First-principles data

| compound | space group | system | functional | remark | result |
|---|---|---|---|---|---|
| monoclinic In2ZrTe3(010) slab | C2/m, monoclinic | 19.2 Å slab | r²SCAN | - | average nearest-neighbour interatomic distance 2.980 Å; z_max − z_min of the slab's atomic positions 18.23 Å; shortest nearest-neighbor distance 2.751 Å |
| tetragonal CaMgSb(100) slab | I4/mmm, tetragonal | 6.6 Å slab | r²SCAN | - | average nearest-neighbour interatomic distance 3.095 Å; z_max − z_min of the slab's atomic positions 4.963 Å; shortest nearest-neighbor distance 3.005 Å |
| orthorhombic Y2PtSi(010) slab | Amm2, orthorhombic | 9.9 Å slab | r²SCAN | - | average nearest-neighbour interatomic distance 2.732 Å; z_max − z_min of the slab's atomic positions 8.191 Å; shortest nearest-neighbor distance 2.379 Å |
| GeI2 | P-3m1 | sheet, 2 layers | rev-vdW-DF2 | - | average nearest-neighbour interatomic distance 3.017 Å; thickness between the outermost atoms 10.50 Å; average interlayer distance d 6.969 Å |
| orthorhombic magnesium orthogermanate(010) slab | Pbam, orthorhombic | 9.0 Å slab | HSE06 | - | average nearest-neighbour interatomic distance 1.903 Å; z_max − z_min of the slab's atomic positions 7.718 Å; shortest nearest-neighbor distance 1.816 Å |
| hexagonal CrCo3(0001) slab | P63/mmc, hexagonal | 3.9 Å slab | PBEsol | doubtful | average nearest-neighbour interatomic distance 2.320 Å; z_max − z_min of the slab's atomic positions 1.903 Å; shortest nearest-neighbor distance 2.320 Å |
| RuRhTe4 | P21/c | (010) surface, 12.8 Å film | r²SCAN | - | average nearest-neighbour interatomic distance 2.614 Å; z_max − z_min of the slab's atomic positions 11.35 Å; shortest nearest-neighbor distance 2.516 Å |
| monoclinic Sb2STe2 | P2/m, monoclinic | sheet, 3-layer slab | HSE06+D3 | - | average nearest-neighbour interatomic distance 2.793 Å; thickness between the outermost atoms 27.86 Å; average interlayer distance d 10.14 Å |
| orthorhombic NaCaClBr2(100) slab | Cmcm, orthorhombic | 6.2 Å slab | r²SCAN | - | average nearest-neighbour interatomic distance 2.775 Å; z_max − z_min of the slab's atomic positions 5.952 Å; shortest nearest-neighbor distance 2.678 Å |
| palladium diselenide | - | (11-20) film, approx. thickness 8 Å, Pt instead of the outermost Pd | PBEsol | - | average nearest-neighbour interatomic distance 2.462 Å; thickness between the outermost atoms 5.925 Å; dNN between a substituted site and the rest of the film 2.430 Å |
| hexagonal V4ZnGeC2(11-20) slab | P-6m2, hexagonal | 7.3 Å slab | r²SCAN | - | average nearest-neighbour interatomic distance 2.107 Å; z_max − z_min of the slab's atomic positions 6.469 Å; shortest nearest-neighbor distance 1.909 Å |
| Ir | - | (0001) film, about 13 Å thick, with Ru for the outermost Ir | PBEsol | - | average nearest-neighbour interatomic distance 2.644 Å; thickness between the outermost atoms 10.86 Å; dNN between a substituted site and the rest of the film 2.611 Å |
| tetragonal NbW2Mo4(100) slab | I4mm, tetragonal | 4.7 Å slab | r²SCAN | - | average nearest-neighbour interatomic distance 2.596 Å; z_max − z_min of the slab's atomic positions 3.094 Å; shortest nearest-neighbor distance 2.286 Å |
| rhombohedral ordered InTe0.5Se0.5(11-20) slab | R-3m, rhombohedral | 4.2 Å slab | r²SCAN | - | average nearest-neighbour interatomic distance 2.794 Å; z_max − z_min of the slab's atomic positions 2.944 Å; shortest nearest-neighbor distance 2.734 Å |
| ZrTa8Nb2 | - | (001) film, around 7 Å in thickness, indices relative to the ordered structure's axes, outermost Ta exchanged for W | PBEsol | - | average nearest-neighbour interatomic distance 2.675 Å; thickness between the outermost atoms 5.879 Å; dNN between a substituted site and the rest of the film 2.610 Å |
| monoclinic ZrPtSSe3 | Pm, monoclinic | sheet, 2-layer slab | HSE06+D3 | - | average nearest-neighbour interatomic distance 2.487 Å; thickness between the outermost atoms 9.341 Å; average interlayer distance d 6.107 Å |
| Fe4Co | P-3m1 | (10-10) surface, 6.3 Å film | PBEsol | doubtful | average nearest-neighbour interatomic distance 2.356 Å; z_max − z_min of the slab's atomic positions 4.894 Å; shortest nearest-neighbor distance 2.325 Å |
| triclinic HgTl4S2(100) slab | P-1, triclinic | 15.5 Å slab | r²SCAN | - | average nearest-neighbour interatomic distance 2.899 Å; z_max − z_min of the slab's atomic positions 14.75 Å; shortest nearest-neighbor distance 2.721 Å |
| monoclinic Pt3Cu7(010) slab | C2/m, monoclinic | 3.7 Å slab | r²SCAN | - | average nearest-neighbour interatomic distance 2.439 Å; z_max − z_min of the slab's atomic positions 2.614 Å; shortest nearest-neighbor distance 2.385 Å |
| hexagonal Y3Rh2PdIn3(10-10) slab | P-62m, hexagonal | 6.5 Å slab | r²SCAN | - | average nearest-neighbour interatomic distance 2.767 Å; z_max − z_min of the slab's atomic positions 4.992 Å; shortest nearest-neighbor distance 2.707 Å |
| Lu2Ge2O7 | C2/m | (110) surface, 10.7 Å film | HSE06 | - | average nearest-neighbour interatomic distance 1.821 Å; z_max − z_min of the slab's atomic positions 9.840 Å; shortest nearest-neighbor distance 1.726 Å |
| orthorhombic NbMo4(010) slab | Fmmm, orthorhombic | 9.0 Å slab | r²SCAN | - | average nearest-neighbour interatomic distance 2.683 Å; z_max − z_min of the slab's atomic positions 6.859 Å; shortest nearest-neighbor distance 2.652 Å |
| NaCl-type indium monoselenide(001) slab | - | 11.6 Å slab | r²SCAN | - | average nearest-neighbour interatomic distance 2.877 Å; z_max − z_min of the slab's atomic positions 9.037 Å; shortest nearest-neighbor distance 2.849 Å |
| Mg2Sc3Ni2 | - | (110) film, about 11 Å thick (on the ordered crystal's own axes), with Cd for the outermost Mg | PBEsol | - | average nearest-neighbour interatomic distance 2.622 Å; thickness between the outermost atoms 9.635 Å; dNN between a substituted site and the rest of the film 2.669 Å |